First-principles data

solid C8H12Ge (SMILES C=[CH][Ge]([CH]=C)([CH]=C)[CH]=C), molecular crystal, space group Pbca, 8 formula units per primitive cell, hypothetical packing copied from the Si analogue by rev-vdW-DF2 -> mass density 1.350 g/cm³, length of the shortest crystallographic axis 9.125 Å, intermediate unit cell dimension 9.736 Å, longest lattice parameter 20.030 Å
a-InGaZnO4, reaction Zn-O + HF → Zn-F + H-O of one molecule with one Zn-O bond, 3-bond average, typical sites by PBE0-D3(BJ) on r²SCAN+rVV10 geometries (remark: the same calculation in r2SCAN+rVV10 missed its lab check on reaction energies; a learned potential made the glass; the search is unsure in glasses with a metal; many such bonds gave no path; at some sites the attacked bond doesn't fully break; at some sites it includes a lasting rearrangement of the glass) -> ΔE_r with respect to the isolated gas molecule and the empty glass host (exothermic if < 0) 0.02 eV
sublimation Al2(NHtBu)2Cl4(s) → Al2(NHtBu)2Cl4(g), molecular crystal, SG P21/c, 2 f.u./primitive cell, hypothetical packing modeled on the Ga analog by PBE0-D4//rev-vdW-DF2 (remark: the same calculation in rev-vdW-DF2 missed its lab check on differences between like compounds) -> static energy of sublimation ΔE_sub, phonons and molecular vibrations excluded 106.6 kJ/mol, subl. enthalpy (298 K) 102.7 kJ/mol, ΔE_disp (D4 part of the static sublimation energy) 108.9 kJ/mol
one Pt atom on free-standing graphene with a four-atom vacancy (one C plus its three nearest neighbours removed) whose 6 rim atoms each carry one H by RPBE on r²SCAN+rVV10 geometries (remark: the same calculation in r2SCAN+rVV10 missed its lab check; an electronic state is unsure) -> transition-state energy for penetration relative to the free atom -1.70 eV, energy at the through-sheet saddle point with respect to an adatom on the defect-free sheet -0.61 eV
amorphous TiO2 with 4.1 OH per 100 Å² of surface, reaction [C5H13O2Si]* + Ru(tmm)(CO)3 → [C5H13O2Si]Ru(tmm)(CO)2* + CO (Ru(tmm)(CO)3 = tricarbonyl(trimethylenemethane)ruthenium) at a full inhibitor layer of trimethoxy(propyl)silane (bound by Si(nPr)(OMe)3 + H* → SiC5H13O2* + CH4O; 2.0 per nm²), less one molecule per cell,, A = 1.46 nm², P = 10 Pa by transition-state theory on HSE06-D3(BJ)//r²SCAN+rVV10 (remark: not checked against measurements; one patch of a glass that a learned potential made; with estimated vibrations) -> log10 of the rate constant from the adsorbed state in s⁻¹ at 250 °C -8.5
gas-phase dissociation BrNO⁻ (in loosely held pieces) → NBr⁻ (as loosely held pieces) + O by ωB97M-V//ωB97X-D3(BJ) (remark: not checked against measurements) -> energy of dissociation at 0 K 6.59 eV
the gas-phase dissociation ZnH(hmds)⁺ → Zn(hmds)⁺ + H, hmds: bis(trimethylsilyl)amido by ωB97M-V//ωB97X-D3(BJ) (remark: not checked against measurements) -> energy of dissociation at 0 K 2.76 eV
4H-SiC in P63mc, B on Si's site next to a vacancy of C, 4H polytype, charge -1, C1 symmetry, local vibrational mode: the highest of 2, mostly of atoms other than the defect's B, in a phonon gap by r2SCAN (remark: its lab check passed, but had no case like this) -> harmonic vibrational frequency 707 cm⁻¹, harmonic local-mode frequency with boron-10 substituted for the defect's boron-11 atom 708 cm⁻¹, harmonic vibrational frequency with carbon-13 substituted for carbon-12 at a neighbouring site 1.63 Å from the defect's boron atom 698 cm⁻¹
Al on Ta's site in a stack of monoclinic HfO2(001) between TaN(001) electrodes, in the electrode's outer plane at interface 1, at a site bonded to 4 N + 1 O, 7.5×10¹³ per cm² by PBEsol (remark: one site in one model; includes a wider rearrangement of the stack; another form of the defect shifts it differently; only its sign was checked against measurements) -> change in electron barrier height, ΔΦ_B,n (positive = higher EWF) -0.10 eV
methylated amorphous SiO2 (a model of SiOCH), with 2.8 Si-CH3 and 1.4 OH per nm², 1,3-diisopropylimidazol-2-ylidene adsorbed, 1.45 nm² cell, gas at 10 Pa by transition-state theory on optB88-vdW//r²SCAN+rVV10 (remark: not checked against measurements; one patch of a glass that a learned potential made; the slab may have a lower form) -> log10 of the equilibrium fractional coverage of the molecular (non-dissociated) precursor state at 250 °C, ignoring its reactions -4.8
CuAu-I ordered In0.5Ga0.5As in #115, interstitial Hf (Hf_i) diffusion, an ordered alloy, path: the lowest for long-range travel within one plane, charge +2 by r2SCAN (remark: not checked against measurements) -> activation energy for migration 1.13 eV
wurtzite-type Al0.67Sc0.33N containing Hf at 6.25% of cation sites and charge-balancing cation vacancies at 2.08% of cation sites, σ = 0, single SQS configuration, Al28Sc16Hf3N48 by HSE06 (remark: this method missed its lab check) -> calculated band gap (counting any defect levels) 3.74 eV